{"formula": "layered hexagonal AlN", "sg": "P63/mmc", "case": "+1.5% biaxial strain in the (10-10) plane, other dimensions held", "xc": "DFT-PBE", "lowest optical phonon frequency at Γ (imaginary shown as negative) [cm⁻¹]": 95.56, "orientationally averaged electronic relative permittivity εr,∞": 4.757, "zero-frequency electronic refractive index (directional average)": 2.181, "experiment": "unstrained AlN (P63mc): electronic permittivity 4.6, refractive index 2.11 (at 1550 nm, 300 K)"}
{"formula": "FeNa5F8", "sg": "R-3m", "xc": "PBE+U", "net magnetic moment μ [μ_B/atom]": 0.4}
{"formula": "As2Te3", "case": "sheet, +1.2% biaxial strain in its plane", "xc": "HSE06@PBE", "ionisation energy [eV]": 5.0}
{"formula": "Pb2SbNbO6", "sg": "Pmm2", "xc": "DFT (LDA)", "remark": "doubtful: it includes the strain energy of another functional's geometry", "ΔEf [eV atom⁻¹]": -1.9}
{"formula": "WVO4", "sg": "I-4m2", "case": "at 5 GPa", "xc": "DFT-PBEsol", "unit cell dimension a [angstrom]": 3.848, "unit-cell parameter c [angstrom]": 8.067, "mass per unit volume [g/cc]": 8.309, "average distance from each atom to its closest neighbor [angstrom]": 1.924, "average distance from the V site to its 6 nearest neighbors [angstrom]": 1.959}
{"formula": "In2SbAsSe3Te3", "case": "sheet", "xc": "DFT (LDA)", "ionisation energy [eV]": 5.5}
{"formula": "MgBaLi4Si2", "sg": "Pmm2", "case": "-2.4% biaxial strain in the (100) plane", "xc": "DFT-r2SCAN", "remark": "doubtful", "DOS within ~0.2 eV of EF [states/eV per atom]": 0.101}
{"formula": "Al2Co2Ti", "sg": "I4/mmm", "case": "+2% biaxial strain in the (001) plane", "xc": "DFT-PBE", "DOS within ~0.2 eV of EF [states/eV per atom]": 0.972, "near-EF spin polarization [%]": -25.10, "largest atomic spin magnetic moment [μB]": 1.353, "total energy per atom referenced to zero strain [meV/atom]": 3.088, "direction-averaged in-plane stress σip (positive for tension) [GPa]": 1.726}
{"formula": "Na3PS4", "sg": "I-42m", "xc": "DFT-PBE", "ΔEf [eV atom⁻¹]": -0.8}
{"formula": "nickeline (NiAs)", "case": "-2.4% biaxial strain in the (0001) plane, other dimensions held", "xc": "SevenNet-0 (machine-learned potential)", "total energy per atom referenced to zero strain [meV/atom]": 16.98, "direction-averaged in-plane stress σip (positive for tension) [GPa]": -8.420}
{"formula": "ordered Al2Se1.5Te1.5", "sg": "P2/m", "xc": "PBE+D3(BJ)", "unit cell dimension a [angstrom]": 6.630, "unit cell dimension b [angstrom]": 3.764, "unit-cell parameter c [angstrom]": 9.643, "mass per unit volume [g/cc]": 5.021, "average distance from each atom to its closest neighbor [angstrom]": 2.573, "β (conventional cell) [degrees]": 91.12}
{"formula": "NiK2O2", "sg": "I4/mmm", "case": "-3% biaxial strain in the (001) plane, other dimensions held", "xc": "DFT-PBEsol", "average distance from each atom to its closest neighbor [angstrom]": 2.086, "minimum distance from O to its nearest neighbors [angstrom]": 1.682, "longest O–neighbour distance in the first coordination sphere [angstrom]": 1.682}
{"formula": "Ti2SnPb3O9", "sg": "P4/mmm", "xc": "DFT-PBE", "computed min. direct gap [eV]": 1.754}
{"formula": "Ni2GeSi", "sg": "Pmc21", "case": "-1.5% biaxial strain in the (100) plane, other dimensions held", "xc": "RPBE", "DOS within ~0.2 eV of EF [states/eV per atom]": 0.284}
{"formula": "InTe", "case": "2D sheet", "xc": "DFT (LDA)", "ionisation energy [eV]": 5.6}
{"formula": "BiInAgNi3", "sg": "P3m1", "xc": "PET-OMat-S (machine-learned potential)", "single-crystal elastic constant C44 [GPa]": 21.37, "Poisson's ratio (Voigt–Reuss–Hill average)": 0.389, "polycrystalline longitudinal sound velocity [km/s]": 3.642, "polycrystalline transverse sound velocity [km/s]": 1.551, "Debye temperature (elastic) [K]": 207.1}